Compound  Space group  Case  Functional  ΔE_sub [eV]
AgTa₂Sb₃  P-4m2  Mg_Ag center, 1 out of 4  SevenNet-l3i5 (machine-learned potential)  -0.50
Ge5Si  P21  B substituting for Si, 1 in 4  PET-OMat-S (machine-learned potential)  0.81
CsRbNiF₆  F-43m  Ba_Rb center, 1 out of 4  GGA-PBEsol  -3.83
Li₂SrHfGe₂  P-62m  Bi_Ge center (next to 6 Li), 1 out of 12  PET-OMat-S (machine-learned potential)  0.19